Simulation summary

r2SCAN+rVV10 predicts that stibioclaudetite (SbAsO3) (calculated at 300 K) has a median heat-carrier speed in the least thermally conductive direction of 1.1 km/s and a median lifetime of the phonons responsible for heat conduction along the hardest heat-flow direction of 8.6 ps.

DFT (r2SCAN) predicts that rubidium 2-thiobarbiturate (RbC4O2N2H3S) in No. 12 (calculated at 300 K) has a median phonon MFP for thermal transport of 3.2 nm, a median velocity of the phonons responsible for heat conduction of 1.8 km/s and a median lifetime of heat-carrying phonons of 1.9 ps.